Compound, Symmetry, Case, Theory, HSE06+TS exfoliation energy [meV Å⁻²]
In₃Te₄, R-3m, "scheme: MBD-FI, parts: layers", HSE06+TS (on r2SCAN+rVV10's structures), 20.68
NbTe₃, Cmcm, "scheme: MBD-FI, parts: layers", HSE06+TS (on r2SCAN+D4's structures), 35.0
Pb₄Sb₂Te₂S₅, R-3m, "scheme: MBD-FI, parts: layers", HSE06+TS (on r2SCAN+rVV10's structures), 16.7
AlAsSe₃, Cmc2₁, "scheme: MBD-FI, parts: layers", HSE06+TS (on r2SCAN+rVV10's structures), 18.8